HSE06 hybrid DFT run on rhombohedral TlInICl (R3m, no. 160) finished: calculated electronic band gap = 2.03 eV
HSE06 hybrid DFT run on monoclinic SiBiP (Cc, no. 9) finished: calculated Eg (with SOC) = 0.00 eV